DFT results

Task: estimate the r²SCAN+rVV10 result for an indium atom occupying a tin lattice site (In_Sn) in inverse spinel SnMg₂O₄ (#74) (1 in every 4 substituted).
Answer: net spin magnetic moment per cell 1 Bohr magnetons and max. atomic spin moment ms 0.250 Bohr magnetons

Task: estimate the DFT-HSE06 result for Ba₃B₆SnGeO₁₆ (#1).
Answer: computed VBM–CBM gap 5.3 eV

Task: estimate the DFT-PBEsol result for a (110)-oriented surface of Pd₂PtFe₃ (#123) (7.7 Å thick layer).
Answer: work function Φ 4.5 eV

Task: estimate the HSE06@PBE result for a (11-20)-oriented surface of Y₂OTe₂ (#187) (6.0 Å thick layer).
Answer: EA 3.1 eV

Q: What does DFT-r2SCAN give for a (11-20)-oriented surface of Al₃NPAs (#156) (5.5 Å thick layer)?
A: The surface energy is 0.7 J/m².

Q: What does PET-OMAD-S (machine-learned potential) give for a (11-20)-oriented surface of SnSi₂Ge₃ (#156) (film thickness: 8.2 Å, termination: H)?
A: The surface energy referenced to the bulk and molecular H₂ is 0.201 J/m².

Q: What does DFT-PBE give for α-PbO2-type SnO2 (Pbcn)?
A: The enthalpy of formation is -1.6 eV per atom.
Measurements on SnO2 (tetragonal, P42/mnm) find a formation enthalpy of -577.63 kJ/mol (298 K).

Task: estimate the PBEsol+D3 result for the (110) surface of PbGe (F-43m) (11.4 Å film) (remark: doubtful).
Answer: density of electronic states g(E) within roughly 0.2 eV on either side of the Fermi level 0.253 states/eV per atom